First-principles data

At the transition-state theory on r²SCAN+rVV10 level, a single Cu adatom on Ru(0001) with Zr in a quarter of its top layer (remark: not checked against measurements; the added element's arrangement is assumed) shows a hopping rate per path in the easiest direction at 25 °C of 7.7 s⁻¹, a hopping rate per path in the easiest direction at 100 °C of 1700 s⁻¹, a hopping rate per path in the easiest direction at 250 °C of 850000 s⁻¹ and a hopping rate per path in the easiest direction at 400 °C of 2.6e+07 s⁻¹. At the r²SCAN + Boltzmann transport with a constant mean free path level, SrAg (Pnma) (r2SCAN structure, axes b < c < a) (remark: this method missed its lab check; the bands' parts of the mean Hall coefficient nearly cancel, so unequal scattering could change even its sign) shows a low-field ordinary Hall constant at 295 K for a field applied along the a direction (positive if hole-like) of 4.22 ×10⁻¹⁰ m³/C, an ordinary R_H at 295 K (H ∥ b, low-field limit, negative if electron-like) of -1.97 ×10⁻¹⁰ m³/C, a R_H (ordinary, B → 0, B ∥ c, T = 295 K, negative if electron-like) of -0.016 ×10⁻¹⁰ m³/C and an ordinary Hall effect (OHE) coefficient averaged over orientations at 295 K (weak field, negative for electrons) of 0.745 ×10⁻¹⁰ m³/C. According to r²SCAN+rVV10, a vacuum-separated Hf0.5Zr0.5O2 (001) slab containing 6 cation planes and constructed from the non-centrosymmetric orthorhombic structure (space group Pca2_1) (polar axis c, Hf and Zr in alternate planes, with 2 H2O taken up on each face and 1 × (H⁺ taken off on the positive face and H⁺ added on the negative face) per 26 Å² cell) (remark: not checked against measurements) has a mean M–(μ_2-O) bond distance on the face with positive bound charge of 2.02 Å, a mean QTAIM charge of O with 2 nearest-neighbour cations at the polarisation's positive face of -1.30 e, a mean bond length ⟨d⟩ between OH and its 2 cation neighbours on the face with positive bound charge of 2.17 Å and a mean q_Bader of OH bound to 2 cations (P+ surface) of -0.68 e. According to rev-vdW-DF2, the step from Si2H6* + F* to SiH3SiH2* + HF* on the C49-TiSi2(021) slab terminated by silicon (axes chosen so that b > c > a) (remark: a lower path, on which other bonds change too, may exist) has a silicon-hydrogen distance in the activated complex (bond being broken) of 1.80 Å, a hydrogen-fluorine distance in the activated complex (bond being formed) of 1.28 Å, a magnitude of the TS imaginary frequency with the slab atoms held fixed of 897 cm^-1, a net charge on the adsorbate at the saddle point (Bader partitioning) of -0.44 e and a ZPE correction to the forward barrier of -0.09 eV. At the r²SCAN+rVV10 level, the reaction Ti(hfac)* + Hhfac(g) → Ti(hfac)2* + H* (on O) at a top Ti atom (originally bonded to 5 O) on adsorbate-free rutile-type TiO2(110) (1.15 nm² cell) (remark: not checked against measurements; a state may be metastable; sensitive to the slab's thickness) shows a ligand uptake energy (negative = exothermic) of -0.80 eV. At the r²SCAN level, Ti2PbC (P63/mmc) (remark: not checked against measurements) shows a Ti s contribution to the projected density of states at the Fermi level of 1 %, a percentage Ti p character of the projected density of states at the Fermi level of 1 %, a Ti d-orbital share of the PDOS at E_F of 81 %, a Pb s contribution to the projected density of states at the Fermi level of 2 %, a percentage Pb p character of the projected density of states at the Fermi level of 12 % and a Pb d-orbital share of the PDOS at E_F of 1 %. According to B3LYP-D4/C-PCM, the intermediate in the aqueous cleavage of the Ti-N bond of Ti(OH)3-NHTi(OH)3 (a cluster model of the oxidised surface of a nitride of Ti) by F⁻ (3 further explicit waters, etchant at 1 mol/L, a path on which the metal first binds the new group; at this point: with the bond whole and a new group other than water on the metal) has an internuclear distance of the scissile Ti–N bond to the leaving group of 2.145 Å, an interatomic distance between Ti and F in the new bond of 1.913 Å and a new bond–leaving group bond angle of 140 degrees. At the binary-encounter-Bethe (BEB) theory on Hartree-Fock orbitals with an ωB97M-V threshold level, gaseous AsOF (name: fluorooxoarsenic) (remark: not checked against measurements) shows a maximum total electron-impact ionization cross section of 5.28 Å² and an electron kinetic energy at the ionisation cross-section peak (E_peak) of 94 eV.